First-principles data

Li4PCl (R-3m), +2% (0001) biaxial strain, out-of-plane dimension fixed / GGA-PBEsol / mean nearest-neighbour distance 2.469 Å / smallest first-neighbour distance of phosphorus 2.352 Å / maximum first-shell P–neighbour separation r_max 2.508 Å
ordered BaZr0.5Ti0.5S3 (P-3m1), -3.6% (11-20) biaxial strain, out-of-plane dimension fixed / GGA-PBEsol / mean nearest-neighbour distance 2.593 Å / smallest first-neighbour distance of sulfur 2.406 Å / maximum first-shell S–neighbour separation r_max 2.504 Å
PtPdSi2 (P21/m), +2.4% [001] uniaxial strain, lateral dimensions fixed / GGA-PBEsol / mean nearest-neighbour distance 2.433 Å / smallest first-neighbour distance of platinum 2.437 Å / maximum first-shell Pt–neighbour separation r_max 2.974 Å
CoCd2TeO6 (Fm-3m), constrained to the CoPb2TeO6 lattice / GGA-PBE (remark: doubtful) / mean nearest-neighbour distance 2.172 Å
cesium tellurium bromide (Fm-3m), constrained to the Cs2TeI6 lattice / GGA-PBEsol / mean nearest-neighbour distance 3.032 Å / avg. 1NN shell distance (Br site) 2.726 Å
Y3AlO6 (R3), +1.6% (0001) biaxial strain, out-of-plane dimension fixed / GGA-PBEsol / mean nearest-neighbour distance 2.058 Å / smallest first-neighbour distance of oxygen 1.966 Å / maximum first-shell O–neighbour separation r_max 2.357 Å
manganese phosphorus trisulfide (C2/m), under +3.6% shear between [010] and [100] / rev-vdW-DF2 / mean nearest-neighbour distance 2.143 Å / smallest first-neighbour distance of manganese 2.548 Å / maximum first-shell Mn–neighbour separation r_max 2.594 Å
ordered Hf0.25Zr0.75Si (Pm), under +3.6% shear between [100] and [010] / GGA-PBEsol / mean nearest-neighbour distance 2.553 Å / smallest first-neighbour distance of zirconium 2.690 Å / maximum first-shell Zr–neighbour separation r_max 2.901 Å
Rb2CuBiF6 (P4/mmm), constrained to the K2CuBiF6 lattice / GGA-PBEsol / mean nearest-neighbour distance 2.341 Å / average Rb-site bond length (4 nearest neighbors) 2.810 Å
WVS4 (P-6m2), under +3% shear between [0001] and [11-20] / PBE+D3(BJ) / mean nearest-neighbour distance 2.374 Å / smallest first-neighbour distance of vanadium 2.344 Å / maximum first-shell V–neighbour separation r_max 2.350 Å
ordered Mg1.5Cd1.5As2 (P-42m), constrained to the Mg3Cd3P4 lattice / GGA-PBEsol / mean nearest-neighbour distance 2.601 Å / average As-site bond length (6 nearest neighbors) 2.621 Å
In5AlP6 (Cm), +3% [001] uniaxial strain, lateral dimensions fixed / r²SCAN / mean nearest-neighbour distance 2.514 Å / smallest first-neighbour distance of aluminum 2.399 Å / maximum first-shell Al–neighbour separation r_max 2.453 Å
PtCu2 (C2/m), +3% (001) biaxial strain, out-of-plane dimension fixed / GGA-PBE / mean nearest-neighbour distance 2.629 Å / smallest first-neighbour distance of copper 2.620 Å / maximum first-shell Cu–neighbour separation r_max 2.821 Å
W2TeO9 (Cmmm), under +3% shear between [100] and [001] / GGA-PBE / mean nearest-neighbour distance 1.917 Å / smallest first-neighbour distance of tungsten 1.915 Å / maximum first-shell W–neighbour separation r_max 1.920 Å
In3GaTe4, sheet, +3% biaxial strain in its plane / GGA-PBE / mean nearest-neighbour distance 2.782 Å / vertical distance between the top and bottom atoms 5.424 Å / smallest first-neighbour distance of indium 2.668 Å / maximum first-shell In–neighbour separation r_max 2.935 Å
Ga2TeSe, sheet, +1% uniaxial strain in its plane, at right angles to a shortest lattice vector / r²SCAN / mean nearest-neighbour distance 2.506 Å / vertical distance between the top and bottom atoms 4.830 Å / smallest first-neighbour distance of tellurium 2.631 Å / maximum first-shell Te–neighbour separation r_max 2.637 Å / in-plane lateral strain -0.212 %